Relaxed structures from a DFT study of acetylacetone (enol) adsorbed on fluorinated monoclinic ZrO2(001), with 7.5 bridging F per nm²

They can include metastable forms and reference structures, such as a clean host or a free molecule. Learned potentials proposed many of the starting structures, and made any amorphous part.

A slab (C5F16H8O58Zr32), relaxed in r2SCAN+rVV10 with the first 28 atoms held:
119
Lattice="10.2553 0 0 0 10.4642 0 0 0 31" pbc="T T F"
F 4.083 1.177 5
F 9.21 1.177 5.001
F 4.082 6.41 5.001
F 9.21 6.41 5
O 4.286 3.775 5.25
O 9.414 3.775 5.249
O 4.287 9.007 5.25
O 9.413 9.007 5.25
F 1.43 0.992 5.605
F 6.557 0.99 5.606
F 1.429 6.222 5.605
F 6.558 6.223 5.606
Zr 3.063 4.962 6.159
Zr 8.192 4.962 6.159
Zr 3.063 10.194 6.159
Zr 8.191 10.194 6.16
Zr 0.015 2.413 6.381
Zr 5.142 2.413 6.381
Zr 0.015 7.645 6.381
Zr 5.143 7.645 6.382
O 1.687 3.578 6.772
O 6.816 3.578 6.772
O 1.687 8.81 6.772
O 6.815 8.811 6.773
O 3.662 1.249 7.48
O 8.789 1.249 7.48
O 3.662 6.481 7.479
O 8.79 6.48 7.48
O 4.071 3.918 7.794
O 9.2 3.919 7.794
O 4.068 9.152 7.801
O 9.204 9.151 7.795
O 0.894 1.599 8.279
O 6.015 1.605 8.285
O 0.891 6.833 8.277
O 6.019 6.835 8.281
Zr 2.496 2.8 8.704
Zr 7.622 2.799 8.7
Zr 2.487 8.037 8.709
Zr 7.623 8.034 8.701
Zr 4.764 0.229 9.136
Zr 9.905 0.225 9.138
Zr 4.764 5.46 9.131
Zr 9.891 5.461 9.13
O 1.286 4.243 9.492
O 6.414 4.243 9.49
O 1.295 9.478 9.51
O 6.425 9.491 9.477
O 3.195 1.333 10.095
O 8.328 1.333 10.09
O 3.197 6.57 10.087
O 8.325 6.566 10.085
O 3.652 3.877 10.387
O 8.776 3.885 10.386
O 3.657 9.123 10.407
O 8.79 9.114 10.383
O 0.435 0.968 10.998
O 5.553 0.953 11.003
O 0.441 6.211 10.976
O 5.549 6.186 10.989
Zr 2.09 4.989 11.334
Zr 7.206 4.98 11.339
Zr 7.218 10.216 11.333
Zr 2.108 10.237 11.378
Zr 4.347 2.411 11.787
Zr 9.471 2.418 11.769
Zr 4.353 7.658 11.773
Zr 9.498 7.657 11.763
O 6.014 8.781 12.128
O 0.822 3.62 12.176
O 5.978 3.582 12.181
O 0.861 8.834 12.191
O 2.767 1.323 12.712
O 7.873 1.295 12.697
O 2.764 6.543 12.691
O 7.915 6.524 12.682
O 3.193 3.985 12.971
O 8.322 3.966 12.993
O 3.22 9.23 13.039
O 8.345 9.201 12.977
O 10.235 1.684 13.701
O 0.024 6.894 13.716
O 5.154 6.878 13.696
O 5.111 1.698 13.762
Zr 6.859 7.995 14.037
Zr 1.689 2.801 14.064
Zr 6.829 2.79 14.095
Zr 1.72 8.028 14.082
Zr 8.905 0.262 14.314
Zr 3.782 5.495 14.308
Zr 8.92 5.49 14.315
Zr 3.767 0.293 14.475
F 5.465 9.412 14.7
F 5.488 4.315 14.788
F 0.299 9.483 14.834
F 0.337 4.274 14.862
O 2.368 1.412 15.245
O 7.694 6.662 15.246
O 7.693 1.439 15.261
O 2.563 6.663 15.252
F 2.849 3.988 15.461
F 7.954 4.017 15.487
F 2.735 9.224 15.523
F 7.892 9.255 15.466
O 4.651 0.65 16.508
H 5.044 2.2 16.766
H 4.438 8.63 17.01
O 5.71 2.843 17.145
H 6.212 8.57 17.223
C 5.393 0.053 17.357
C 5.283 9.042 17.555
H 8.245 3.268 17.76
C 6.496 2.143 17.934
C 6.322 0.789 18.118
C 7.578 2.933 18.559
H 5.182 8.826 18.621
H 6.968 0.266 18.807
H 7.17 3.83 19.027
H 8.136 2.347 19.285

A slab (C5F16H8O58Zr32), relaxed in r2SCAN+rVV10 with the first 28 atoms held:
119
Lattice="10.2553 0 0 0 10.4642 0 0 0 31" pbc="T T F"
F 4.083 1.177 5
F 9.21 1.177 5.001
F 4.082 6.41 5.001
F 9.21 6.41 5
O 4.286 3.775 5.25
O 9.414 3.775 5.249
O 4.287 9.007 5.25
O 9.413 9.007 5.25
F 1.43 0.992 5.605
F 6.557 0.99 5.606
F 1.429 6.222 5.605
F 6.558 6.223 5.606
Zr 3.063 4.962 6.159
Zr 8.192 4.962 6.159
Zr 3.063 10.194 6.159
Zr 8.191 10.194 6.16
Zr 0.015 2.413 6.381
Zr 5.142 2.413 6.381
Zr 0.015 7.645 6.381
Zr 5.143 7.645 6.382
O 1.687 3.578 6.772
O 6.816 3.578 6.772
O 1.687 8.81 6.772
O 6.815 8.811 6.773
O 3.662 1.249 7.48
O 8.789 1.249 7.48
O 3.662 6.481 7.479
O 8.79 6.48 7.48
O 4.071 3.918 7.794
O 9.2 3.919 7.794
O 4.068 9.152 7.802
O 9.204 9.151 7.795
O 0.894 1.599 8.279
O 6.015 1.605 8.284
O 0.891 6.833 8.276
O 6.019 6.835 8.281
Zr 2.495 2.8 8.704
Zr 7.622 2.799 8.7
Zr 2.487 8.038 8.709
Zr 7.623 8.034 8.701
Zr 4.764 0.229 9.136
Zr 9.904 0.226 9.138
Zr 4.764 5.46 9.131
Zr 9.89 5.461 9.13
O 1.285 4.243 9.492
O 6.413 4.243 9.491
O 1.294 9.478 9.51
O 6.424 9.49 9.478
O 3.195 1.333 10.095
O 8.328 1.334 10.09
O 3.196 6.57 10.087
O 8.325 6.566 10.085
O 3.652 3.878 10.386
O 8.776 3.885 10.386
O 3.656 9.123 10.407
O 8.79 9.114 10.383
O 0.435 0.969 10.997
O 5.553 0.954 11.002
O 0.441 6.212 10.976
O 5.549 6.187 10.988
Zr 2.09 4.989 11.334
Zr 7.206 4.98 11.339
Zr 7.218 10.217 11.333
Zr 2.107 10.237 11.378
Zr 4.348 2.411 11.787
Zr 9.47 2.418 11.769
Zr 4.353 7.659 11.773
Zr 9.497 7.657 11.763
O 6.012 8.783 12.13
O 0.822 3.62 12.175
O 5.977 3.582 12.182
O 0.86 8.836 12.192
O 2.767 1.323 12.711
O 7.873 1.295 12.698
O 2.763 6.544 12.691
O 7.915 6.524 12.682
O 3.193 3.986 12.971
O 8.321 3.966 12.993
O 3.22 9.23 13.039
O 8.344 9.202 12.978
O 10.236 1.683 13.699
O 0.023 6.895 13.716
O 5.154 6.879 13.696
O 5.11 1.698 13.763
Zr 6.858 7.996 14.038
Zr 1.689 2.801 14.063
Zr 6.828 2.791 14.097
Zr 1.72 8.029 14.082
Zr 8.905 0.263 14.315
Zr 3.781 5.496 14.308
Zr 8.92 5.491 14.315
Zr 3.766 0.293 14.475
F 5.462 9.411 14.705
F 5.488 4.318 14.787
F 0.299 9.483 14.836
F 0.337 4.274 14.86
O 2.366 1.411 15.242
O 7.695 6.665 15.246
O 7.697 1.443 15.262
O 2.561 6.663 15.252
F 2.849 3.987 15.46
F 7.953 4.02 15.488
F 2.735 9.223 15.524
F 7.891 9.257 15.467
O 4.645 0.648 16.509
H 5.046 2.195 16.759
H 4.425 8.632 17.02
O 5.715 2.838 17.13
H 6.199 8.566 17.236
C 5.387 0.052 17.358
C 5.271 9.043 17.564
H 8.256 3.25 17.741
C 6.5 2.14 17.922
C 6.32 0.788 18.114
C 7.585 2.929 18.543
H 5.168 8.834 18.631
H 6.97 0.264 18.799
H 7.18 3.833 18.999
H 8.136 2.347 19.276

A slab (C5F16H8O58Zr32), relaxed in r2SCAN+rVV10 with the first 28 atoms held:
119
Lattice="10.2553 0 0 0 10.4642 0 0 0 31" pbc="T T F"
F 4.083 1.177 5
F 9.21 1.177 5.001
F 4.082 6.41 5.001
F 9.21 6.41 5
O 4.286 3.775 5.25
O 9.414 3.775 5.249
O 4.287 9.007 5.25
O 9.413 9.007 5.25
F 1.43 0.992 5.605
F 6.557 0.99 5.606
F 1.429 6.222 5.605
F 6.558 6.223 5.606
Zr 3.063 4.962 6.159
Zr 8.192 4.962 6.159
Zr 3.063 10.194 6.159
Zr 8.191 10.194 6.16
Zr 0.015 2.413 6.381
Zr 5.142 2.413 6.381
Zr 0.015 7.645 6.381
Zr 5.143 7.645 6.382
O 1.687 3.578 6.772
O 6.816 3.578 6.772
O 1.687 8.81 6.772
O 6.815 8.811 6.773
O 3.662 1.249 7.48
O 8.789 1.249 7.48
O 3.662 6.481 7.479
O 8.79 6.48 7.48
O 4.072 3.92 7.794
O 9.2 3.918 7.794
O 4.075 9.152 7.795
O 9.196 9.152 7.802
O 0.887 1.605 8.284
O 6.021 1.6 8.28
O 0.891 6.835 8.28
O 6.018 6.834 8.277
Zr 2.494 2.799 8.701
Zr 7.623 2.801 8.704
Zr 2.495 8.034 8.701
Zr 7.614 8.038 8.709
Zr 4.777 0.226 9.138
Zr 9.891 0.229 9.137
Zr 4.762 5.462 9.13
Zr 9.891 5.46 9.131
O 1.286 4.244 9.49
O 6.413 4.244 9.492
O 1.296 9.49 9.478
O 6.422 9.479 9.51
O 3.2 1.334 10.089
O 8.323 1.333 10.095
O 3.197 6.567 10.085
O 8.324 6.571 10.087
O 3.648 3.885 10.386
O 8.78 3.878 10.386
O 3.662 9.114 10.383
O 8.784 9.124 10.407
O 0.425 0.954 11.002
O 5.562 0.969 10.997
O 0.422 6.188 10.988
O 5.568 6.212 10.976
Zr 2.078 4.981 11.339
Zr 7.217 4.99 11.334
Zr 2.09 10.217 11.333
Zr 7.235 10.238 11.378
Zr 4.343 2.419 11.769
Zr 9.475 2.412 11.787
Zr 4.37 7.658 11.763
Zr 9.48 7.659 11.773
O 0.885 8.783 12.129
O 0.85 3.582 12.18
O 5.949 3.621 12.175
O 5.988 8.835 12.192
O 2.745 1.296 12.697
O 7.894 1.324 12.712
O 2.787 6.525 12.682
O 7.891 6.545 12.691
O 3.193 3.967 12.993
O 8.32 3.986 12.97
O 3.216 9.203 12.978
O 8.347 9.231 13.039
O 5.107 1.685 13.7
O 0.025 6.881 13.697
O 5.15 6.896 13.716
O 10.237 1.7 13.761
Zr 1.73 7.997 14.038
Zr 1.7 2.792 14.095
Zr 6.816 2.802 14.064
Zr 6.847 8.03 14.083
Zr 3.777 0.264 14.315
Zr 3.792 5.492 14.315
Zr 8.908 5.497 14.308
Zr 8.894 0.294 14.475
F 0.336 9.413 14.704
F 0.361 4.319 14.783
F 5.427 9.484 14.835
F 5.464 4.275 14.862
O 7.494 1.413 15.243
O 2.566 6.664 15.246
O 2.565 1.442 15.261
O 7.689 6.664 15.252
F 2.825 4.019 15.487
F 7.977 3.988 15.461
F 7.863 9.225 15.524
F 2.764 9.257 15.467
O 9.776 0.658 16.506
H 10.165 2.21 16.755
H 9.557 8.645 17.03
O 0.574 2.857 17.13
H 1.076 8.585 17.237
C 0.259 0.069 17.363
C 0.149 9.06 17.571
H 3.114 3.278 17.757
C 1.357 2.164 17.928
C 1.183 0.812 18.123
C 2.435 2.96 18.553
H 0.051 8.85 18.638
H 1.829 0.294 18.816
H 2.022 3.866 19
H 2.981 2.386 19.295

A slab (C5F16H8O58Zr32), relaxed in r2SCAN+rVV10 with the first 28 atoms held:
119
Lattice="10.2553 0 0 0 10.4642 0 0 0 31" pbc="T T F"
F 4.083 1.177 5
F 9.21 1.177 5.001
F 4.082 6.41 5.001
F 9.21 6.41 5
O 4.286 3.775 5.25
O 9.414 3.775 5.249
O 4.287 9.007 5.25
O 9.413 9.007 5.25
F 1.43 0.992 5.605
F 6.557 0.99 5.606
F 1.429 6.222 5.605
F 6.558 6.223 5.606
Zr 3.063 4.962 6.159
Zr 8.192 4.962 6.159
Zr 3.063 10.194 6.159
Zr 8.191 10.194 6.16
Zr 0.015 2.413 6.381
Zr 5.142 2.413 6.381
Zr 0.015 7.645 6.381
Zr 5.143 7.645 6.382
O 1.687 3.578 6.772
O 6.816 3.578 6.772
O 1.687 8.81 6.772
O 6.815 8.811 6.773
O 3.662 1.249 7.48
O 8.789 1.249 7.48
O 3.662 6.481 7.479
O 8.79 6.48 7.48
O 4.07 3.919 7.795
O 9.201 3.92 7.793
O 4.069 9.154 7.8
O 9.205 9.151 7.794
O 0.893 1.599 8.28
O 6.011 1.611 8.289
O 0.891 6.833 8.277
O 6.016 6.839 8.287
Zr 2.494 2.801 8.704
Zr 7.624 2.799 8.7
Zr 2.488 8.037 8.707
Zr 7.623 8.035 8.701
Zr 4.764 0.229 9.136
Zr 9.904 0.224 9.138
Zr 4.763 5.458 9.132
Zr 9.891 5.461 9.13
O 1.286 4.244 9.493
O 6.415 4.244 9.488
O 1.297 9.48 9.507
O 6.432 9.503 9.467
O 3.195 1.334 10.095
O 8.328 1.332 10.089
O 3.195 6.57 10.087
O 8.322 6.565 10.087
O 3.65 3.878 10.387
O 8.777 3.883 10.382
O 3.661 9.121 10.402
O 8.793 9.112 10.382
O 5.544 0.943 11.016
O 0.435 0.966 10.999
O 0.438 6.21 10.977
O 5.539 6.169 10.996
Zr 2.09 4.992 11.337
Zr 7.209 4.982 11.335
Zr 7.217 10.211 11.333
Zr 2.11 10.235 11.375
Zr 4.342 2.416 11.786
Zr 9.471 2.416 11.766
Zr 4.356 7.659 11.77
Zr 9.496 7.657 11.765
O 6.044 8.733 12.09
O 0.821 3.622 12.178
O 5.976 3.584 12.18
O 0.864 8.829 12.185
O 2.761 1.328 12.712
O 7.87 1.295 12.694
O 2.768 6.545 12.692
O 7.914 6.521 12.689
O 3.19 3.99 12.975
O 8.324 3.967 12.984
O 3.223 9.237 13.027
O 8.347 9.204 12.979
O 10.222 1.691 13.704
O 0.023 6.896 13.714
O 5.15 6.889 13.717
O 5.09 1.729 13.769
Zr 6.865 7.983 14.043
Zr 1.681 2.804 14.066
Zr 6.83 2.788 14.074
Zr 1.726 8.027 14.076
Zr 8.899 0.26 14.318
Zr 3.78 5.495 14.318
Zr 8.928 5.482 14.315
Zr 3.76 0.318 14.465
F 5.541 9.507 14.565
F 5.479 4.295 14.832
F 0.326 9.497 14.825
F 0.335 4.272 14.872
O 2.343 1.404 15.242
O 2.536 6.643 15.245
O 7.657 1.42 15.253
O 7.714 6.651 15.256
F 2.847 3.98 15.466
F 7.935 4 15.476
F 2.797 9.194 15.51
F 7.936 9.226 15.471
O 4.624 0.38 16.519
H 4.821 9.136 16.75
H 4.915 2.832 16.84
O 5.417 8.445 17.131
C 5.498 0.837 17.314
H 6.624 2.651 17.353
C 5.598 2.312 17.51
H 7.819 7.613 17.628
C 6.328 9.061 17.859
C 6.352 10.428 18.025
C 7.322 8.139 18.449
H 5.328 2.555 18.541
H 7.116 0.391 18.657
H 6.816 7.384 19.054
H 8.056 8.668 19.05

A slab (C5F16H8O58Zr32), relaxed in r2SCAN+rVV10 with the first 28 atoms held:
119
Lattice="10.2553 0 0 0 10.4642 0 0 0 31" pbc="T T F"
F 4.083 1.177 5
F 9.21 1.177 5.001
F 4.082 6.41 5.001
F 9.21 6.41 5
O 4.286 3.775 5.25
O 9.414 3.775 5.249
O 4.287 9.007 5.25
O 9.413 9.007 5.25
F 1.43 0.992 5.605
F 6.557 0.99 5.606
F 1.429 6.222 5.605
F 6.558 6.223 5.606
Zr 3.063 4.962 6.159
Zr 8.192 4.962 6.159
Zr 3.063 10.194 6.159
Zr 8.191 10.194 6.16
Zr 0.015 2.413 6.381
Zr 5.142 2.413 6.381
Zr 0.015 7.645 6.381
Zr 5.143 7.645 6.382
O 1.687 3.578 6.772
O 6.816 3.578 6.772
O 1.687 8.81 6.772
O 6.815 8.811 6.773
O 3.662 1.249 7.48
O 8.789 1.249 7.48
O 3.662 6.481 7.479
O 8.79 6.48 7.48
O 4.071 3.919 7.795
O 9.2 3.919 7.794
O 4.069 9.153 7.799
O 9.203 9.152 7.795
O 0.893 1.599 8.28
O 6.015 1.606 8.285
O 0.891 6.832 8.277
O 6.018 6.836 8.281
Zr 2.494 2.801 8.704
Zr 7.622 2.8 8.701
Zr 2.488 8.037 8.706
Zr 7.622 8.035 8.702
Zr 4.764 0.23 9.137
Zr 9.901 0.226 9.138
Zr 4.764 5.461 9.132
Zr 9.891 5.461 9.13
O 1.285 4.243 9.493
O 6.416 4.246 9.489
O 1.292 9.478 9.506
O 6.423 9.491 9.48
O 3.194 1.335 10.098
O 8.328 1.334 10.09
O 3.196 6.57 10.085
O 8.323 6.566 10.086
O 3.652 3.879 10.388
O 8.778 3.884 10.385
O 3.656 9.123 10.398
O 8.787 9.114 10.385
O 0.435 0.97 10.997
O 5.552 0.958 11.004
O 0.436 6.208 10.979
O 5.551 6.19 10.988
Zr 2.087 4.989 11.336
Zr 7.21 4.986 11.338
Zr 7.219 10.22 11.337
Zr 2.104 10.232 11.369
Zr 4.343 2.416 11.786
Zr 9.477 2.421 11.772
Zr 4.354 7.661 11.77
Zr 9.491 7.655 11.768
O 6.007 8.792 12.135
O 0.829 3.615 12.181
O 5.973 3.588 12.176
O 0.856 8.833 12.185
O 2.765 1.315 12.72
O 7.881 1.302 12.697
O 2.762 6.542 12.684
O 7.907 6.53 12.686
O 3.192 3.979 12.976
O 8.325 3.974 12.986
O 3.218 9.228 13.018
O 8.34 9.21 12.983
O 10.243 1.68 13.717
O 0.017 6.896 13.716
O 5.148 6.891 13.699
O 5.116 1.696 13.759
Zr 1.689 2.805 14.082
Zr 6.832 2.797 14.077
Zr 1.708 8.038 14.079
Zr 6.851 8.007 14.052
Zr 8.894 0.269 14.33
Zr 3.776 5.508 14.301
Zr 8.91 5.495 14.326
Zr 3.773 0.298 14.434
F 5.456 9.451 14.712
F 5.462 4.3 14.8
F 0.291 9.486 14.828
F 0.316 4.267 14.855
O 2.57 6.689 15.242
O 7.682 6.669 15.245
O 2.449 1.45 15.266
O 7.659 1.44 15.256
F 2.804 4.035 15.462
F 7.908 4.021 15.473
F 2.727 9.26 15.484
F 7.882 9.262 15.469
H 5.875 0.385 16.727
H 4.436 7.777 16.698
H 6.057 2.786 17.039
H 4.467 3.615 17.036
C 4.871 0.397 17.136
H 6.032 8.443 17.16
C 5.099 2.889 17.546
C 4.992 8.329 17.462
C 4.38 1.599 17.651
C 4.297 9.642 17.66
O 3.27 1.635 18.318
O 3.235 9.666 18.315
H 2.983 0.633 18.401
H 4.928 7.754 18.385
H 5.275 3.267 18.556

The free adsorbate (C5H8O2), relaxed in r2SCAN+rVV10:
15
C5H8O2
C -0.94 -2.385 -0.254
C -0.783 -0.909 -0.477
O -1.494 -0.345 -1.34
C 0.192 -0.182 0.272
C 0.362 1.162 0.038
C 1.346 2.016 0.752
O -0.361 1.791 -0.86
H -0.285 -2.915 -0.951
H -1.964 -2.683 -0.47
H -0.661 -2.679 0.757
H 0.795 -0.679 1.016
H 0.827 2.846 1.235
H 1.901 1.451 1.497
H 2.042 2.451 0.033
H -0.976 1.058 -1.249
